Calculated properties

Ir1 Th1 (#63) | DFT (r2SCAN) | spin polarisation of the current, negative for the minority spin: 0.00 % | lowest plasma frequency of any direction: 4.86 eV | highest plasma frequency of any direction: 6.12 eV | resistivity times mean free path: 11.5 10⁻¹⁶ Ω m² | resistivity times mean free path, along the best axis: 9.5 10⁻¹⁶ Ω m² | resistivity times mean free path, along the worst axis: 14.8 10⁻¹⁶ Ω m²